DFT results

Compound	Space group	Method	Remark	Result
Sc2PtGa	P21/m	r²SCAN	metallic, and in good metals electrons carry most of the heat	bulk over shear modulus 2.25; longitudinal sound speed 4.36 km/s; transverse sound speed 2.30 km/s; mean sound speed 2.57 km/s; Debye temperature 288 K; minimum lattice thermal conductivity 0.71 W/(m K)
MgV4S8	P-1	r²SCAN shifted to the HSE06 gap	-	calculated onset above band gap 0.14 eV; onset of direct absorption at 10 per μm 1.60 eV; direct absorption at 589 nm 34 per μm; efficiency of an ideal solar cell 0.5 μm thick by direct absorption 27.0 %
Rb2LiInAs2	Ibam	r²SCAN+rVV10	-	field gradient Vzz (As) -13.6 ×10²¹ V/m²; field gradient's asymmetry (As) 0.19; quadrupole coupling size (As) 102 MHz; highest NQR line (As) 51.4 MHz
Sr6PdP2N	P21/c	r²SCAN+rVV10 shifted to the HSE06 gap	-	calculated onset above band gap 0.12 eV; onset of direct absorption at 10 per μm 0.85 eV; direct absorption at 589 nm 22 per μm; efficiency of an ideal solar cell 0.5 μm thick by direct absorption 8.3 %
Ni5Zn2GeB2	P4/mbm	r²SCAN	-	absorption of a small sphere in water (400 to 700 nm) 21 μm²/μm³; absorption of a small sphere in water (700 to 1350 nm) 5.8 μm²/μm³
AsTeS3	P21/c	r²SCAN+rVV10	-	gap slope with pressure -252 meV/GPa; calculated gap slope with log volume 3.99 eV; calculated least direct gap slope with log volume 3.99 eV; hydrostatic bulk modulus 15.8 GPa
Mg2Ag4Zn3	C2/m	r²SCAN	-	interband ε2 (0.5 eV) 70; interband ε2 (0.75 eV) 31; interband ε2 (1 eV) 14; interband ε2 (1.25 eV) 8.8; interband ε2 (1.5 eV) 7.9; interband ε2 (2 eV) 10
Ra2CaC6O6N6	R-3	r²SCAN+SOC	-	valence spin splitting 0.00 meV; valence spin splitting coefficient α 0.00 eV Å; conduction spin splitting 0.00 meV; conduction spin splitting coefficient α 0.00 eV Å
LuMn6Ge6	P6/mmm	r²SCAN	-	electrons per atom (filled shells, Ge 4s) 1.4; band centre from the Fermi level (filled shells, Ge 4s) -9.01 eV; electrons per atom (filled shells, Ge 4p) 2.9; band centre from the Fermi level (filled shells, Ge 4p) -3.60 eV
La2NiIr2	Immm	r²SCAN	-	electrons per atom (filled shells, Ir 5d) 8.0; band centre from the Fermi level (filled shells, Ir 5d) -2.63 eV
C6H8N10O10	P-1	r²SCAN+rVV10	-	mean Bader charge (C) 1.12 e; mean Bader charge (H) 0.51 e; mean Bader charge (O) -0.65 e; mean Bader charge (N) -0.43 e
KNa2Tl3Cl6	C2/m	r²SCAN+rVV10	-	nearest neighbours (Na–Cl) 2.77 Å; nearest neighbours (K–Cl) 3.01 Å; nearest neighbours (Tl–Cl) 3.03 Å